Task: estimate the PBEsol result for Si: the Si(001) surface with 4 O and 1 H added, structure 9b4cf2.
Answer: ΔE vs. initial structure -0.09 eV